DFT results

ordered GaP0.5Sb0.5(11-20) surface (P3m1, No. 156), 8.1 Å film | HSE06 | calculated smallest direct gap: 1.872 eV
Nb2Pd (I4/mcm, No. 140) | PBEsol | volume: 17 Å³/atom
ordered Mg0.5Cd0.5S(010) surface (Pmmn, No. 59), 15.9 Å film | SCAN+rVV10 (remark: doubtful: it includes the strain energy of another functional's geometry) | surface energy: 0.6 J/m2
TiMnIrGe(110) surface (F-43m, No. 216), 8.4 Å film | PBEsol | mean distance to the nearest neighbour: 2.515 Å | distance between the film's outermost nuclei: 6.708 Å | shortest distance between two atoms: 2.487 Å
CdHg2Te3 (F222), (110) surface, 7.5 Å film | r²SCAN | density of states within about 0.2 eV of the Fermi level: 0.155 states/eV per atom
GdPdSb2(101) surface (P4/nmm, No. 129), 8.0 Å film | r²SCAN | work function: 4.5 eV
Ba3SbO6 (R-3, No. 148), Bi_Sb, 1 in 4 | LDA | density of states within about 0.4 eV of the Fermi level: 0.829 states/eV per atom
ordered BaZr0.5Ti0.5N2 (P4mm, No. 99), neutral v_Ba (14-fold site), 32-atom cell | PBEsol | mean outward shift of the defect site's first shell of neighbours: 0.045 Å | largest shift of a host atom: 0.147 Å
Ge3Si2C (P3m1, No. 156), neutral Ge_C, 54-atom cell | r²SCAN | density of states within about 0.4 eV of the Fermi level: 0.090 states/eV per atom
WC-type RuB(11-20) surface, 8.5 Å film | HSE06 | work function: 4.2 eV
K2BaMnV2O8 (P-3m1, No. 164), neutral Va_O (5-fold site), 28-atom cell | LDA+U | net spin moment of the cell: 10 μB | largest spin moment on one atom: 4.559 μB
KLiZnTe2(100) surface (C2/m, No. 12), 12.0 Å film | SevenNet-0 (machine-learned potential) | surface energy: 0.2 J/m2